DFT results

formula, symmetry, functional, result, observed
LiAs, P212121, r²SCAN, density ρ 3.65 g cm⁻³; cohesive energy of the solid 2.79 eV per atom, "LiAs (monoclinic, P21/c): density = 3.77 g/cm³ (X-ray)"
NiPtCuGa, "Pmmm, #47", r²SCAN, density ρ 12.63 g cm⁻³; cohesive energy of the solid 4.66 eV per atom; D(E_F) 0.284 per eV per atom, -
Ni3Ga4Si3, "Im-3m, #229", r²SCAN, density ρ 6.41 g cm⁻³; energy relative to competing phases 230 meV atom⁻¹; cohesive energy of the solid 4.04 eV per atom; D(E_F) 0.43 per eV per atom, -
Hf2Zr3Sb3Se, "P6_3/mcm, #193", r²SCAN, density ρ 9.34 g cm⁻³; energy relative to competing phases 44 meV atom⁻¹; cohesive energy of the solid 5.29 eV per atom; D(E_F) 0.56 per eV per atom, -
KPaO3, Pm-3m, r2SCAN+rVV10, density ρ 6.44 g cm⁻³; energy relative to competing phases -62 meV atom⁻¹; cohesive energy of the solid 6.66 eV per atom, -
K2Hg2I, "P6_3/mmc, #194", r2SCAN+rVV10, density ρ 5.46 g cm⁻³; energy relative to competing phases 93 meV atom⁻¹; cohesive energy of the solid 1.71 eV per atom; D(E_F) 0.36 per eV per atom, -
Ba2Au3Ge5, "P4mm, #99", r²SCAN, density ρ 8.91 g cm⁻³; cohesive energy of the solid 3.85 eV per atom; D(E_F) 0.348 per eV per atom, -
Hg6Sb4O5Br8, "C2/c, #15", r²SCAN, density ρ 5.69 g cm⁻³; energy relative to competing phases 30 meV atom⁻¹; cohesive energy of the solid 2.49 eV per atom; D(E_F) 0.00 per eV per atom, -
Sc2Os3Al, "P6_3/mmc, #194", r²SCAN, density ρ 11.55 g cm⁻³; energy relative to competing phases 37 meV atom⁻¹; cohesive energy of the solid 6.49 eV per atom; D(E_F) 0.87 per eV per atom, -
Ta4WTe2, "I4/mmm, #139", r2SCAN+rVV10, density ρ 13.39 g cm⁻³; energy relative to competing phases 51 meV atom⁻¹; cohesive energy of the solid 6.87 eV per atom; D(E_F) 0.52 per eV per atom, -
NiMnIn2O6, "R3, #146", r2SCAN+U, density ρ 6.68 g cm⁻³, -
cotunnite-type barium bromide chloride, -, r²SCAN, density ρ 4.43 g cm⁻³; energy relative to competing phases -18 meV atom⁻¹; cohesive energy of the solid 4.34 eV per atom, BaBrCl (Pnma): density = 4.5 g/cm³ (Eu-doped)
PbSeO4, I41/a, r²SCAN, density ρ 6.75 g cm⁻³; energy relative to competing phases 11 meV atom⁻¹; cohesive energy of the solid 3.82 eV per atom, PbSeO4 (P21/c): density = 6.37 g/cm³ (293 K)
BaCoRuSb2, "I-4m2, #119", GGA-PBEsol, density ρ 7.72 g cm⁻³; D(E_F) 0.56 per eV per atom, -
Na2Be(N3)N, "P2_1/c, #14", r²SCAN, density ρ 1.90 g cm⁻³; energy relative to competing phases 84 meV atom⁻¹; cohesive energy of the solid 3.90 eV per atom, -
chlorine dioxide (ClO2), "P-1, #2", r2SCAN+rVV10, density ρ 2.46 g cm⁻³; energy relative to competing phases 196 meV atom⁻¹; cohesive energy of the solid 2.25 eV per atom, -
RbK3Nb3SbO12, "Cm, #8", r²SCAN, density ρ 5.14 g cm⁻³; energy relative to competing phases 22 meV atom⁻¹; cohesive energy of the solid 5.46 eV per atom, -
Zr2Nb2MoAl, "Amm2, #38", r²SCAN, density ρ 7.16 g cm⁻³; cohesive energy of the solid 5.77 eV per atom; D(E_F) 1.162 per eV per atom, -
GaOF, "Pmn2_1, #31", r2SCAN+D4, density ρ 5.58 g cm⁻³; energy relative to competing phases 37 meV atom⁻¹, -
ScSbO3, "R3m, #160", r²SCAN, density ρ 4.82 g cm⁻³; energy relative to competing phases 67 meV atom⁻¹; cohesive energy of the solid 5.58 eV per atom, -
KInTe2, "I-4m2, #119", r2SCAN+rVV10, density ρ 4.74 g cm⁻³; energy relative to competing phases 63 meV atom⁻¹; cohesive energy of the solid 2.96 eV per atom, -
ScCr3Se4S2, C2/m, r2SCAN+rVV10, density ρ 4.81 g cm⁻³; cohesive energy of the solid 4.37 eV per atom, -
Cs2Ta3TcO12, "R3m, #160", BEEF-vdW, density ρ 6.12 g cm⁻³, -
Tl4SnS3, "I4/mcm, #140", r2SCAN+rVV10, density ρ 8.31 g cm⁻³; energy relative to competing phases 89 meV atom⁻¹; cohesive energy of the solid 3.12 eV per atom; D(E_F) 0.00 per eV per atom, Tl4SnS3 (P4/ncc): density = 7.85 g/cm³ (directly measured density)
CaMgGe, "Pnma, #62", r2SCAN+rVV10, density ρ 3.31 g cm⁻³; energy relative to competing phases -94 meV atom⁻¹; cohesive energy of the solid 3.37 eV per atom, -
Li4Cd3ZnP4, "P-4m2, #115", r²SCAN, density ρ 4.27 g cm⁻³; energy relative to competing phases 10 meV atom⁻¹; cohesive energy of the solid 2.63 eV per atom, -
CsAuS2, "P4/mbm, #127", r²SCAN, density ρ 5.54 g cm⁻³; cohesive energy of the solid 3.22 eV per atom, -
Zr2V2O9, "Cmce, #64", r²SCAN, density ρ 3.73 g cm⁻³; cohesive energy of the solid 6.64 eV per atom, -
HgIn, R-3m, r2SCAN+rVV10, density ρ 10.54 g cm⁻³; energy relative to competing phases -9 meV atom⁻¹; cohesive energy of the solid 1.72 eV per atom; D(E_F) 0.41 per eV per atom, -
ThAu2Pb, "Fm-3m, #225", r²SCAN, density ρ 14.52 g cm⁻³; energy relative to competing phases 5 meV atom⁻¹; cohesive energy of the solid 4.49 eV per atom; D(E_F) 0.35 per eV per atom, -
La2CuSb2, P-4m2, r2SCAN+rVV10, density ρ 6.81 g cm⁻³; cohesive energy of the solid 4.75 eV per atom; D(E_F) 0.352 per eV per atom, -
Ba2LaGaO5, "Pbcm, #57", r²SCAN, density ρ 6.39 g cm⁻³; energy relative to competing phases -21 meV atom⁻¹; cohesive energy of the solid 5.75 eV per atom, -